trigonal WMoN₂ (P3̄m1), +1.6% isotropic strain within the (0001) plane | GGA-PBE | strain along the (0001) plane normal: -0.978 %